Ta4N3 (space group I4/mmm); DFT-HSE06; atomic volume: 11.7 A^3/atom
ZrZnBi (space group I4/mmm, #139); PET-OMat-S (machine-learned potential) (remark: without LO-TO splitting); highest-frequency Γ mode without LO–TO splitting: 217 cm^-1